Task: estimate the r²SCAN result for Cu substituting for Ni at the Σ3 (111)[1-10] symmetric tilt grain boundary in CsCl-type NiAl (1.76 solute atoms per nm²) (remark: not checked against measurements).
Answer: segregation energy at the most favorable site relative to the corresponding bulk NiAl site, negative if segregating -0.21 eV